Calculated properties

harmonic transition-state theory on r2SCAN+rVV10//rev-vdW-DF2 predicts that the splitting of an adsorbed N2 molecule into 2 N adatoms on Mo(111) (remark: the same calculation in rev-vdW-DF2 missed its lab check on barriers) has a log10 kf(200 °C) in s⁻¹ of 11.0, a log10 kf(300 °C) in s⁻¹ of 11.4, a log10 kf(400 °C) in s⁻¹ of 11.7, a log10 of the reverse rate constant in s⁻¹ at 300 °C, per site at unit coverages of -4.1 and a log10 of the reactive sticking coefficient at 300 °C of 0.0.
harmonic transition-state theory on RPBE//rev-vdW-DF2 predicts that the reaction Ru(acac)2* + O* → Ru(acac)* + CH3C(O)2CHC(CH3)O* on Ru(10-15) (acac: acetylacetonate) (remark: a much lower path may exist) has a log10 of the forward rate constant in s⁻¹ at 200 °C, per site at unit coverages of -14.3, a log10 of the forward rate constant in s⁻¹ at 300 °C, per site at unit coverages of -9.7, a log10 of the forward rate constant in s⁻¹ at 400 °C, per site at unit coverages of -6.4 and a log10 of the reverse rate constant in s⁻¹ at 300 °C, per site at unit coverages of -0.7.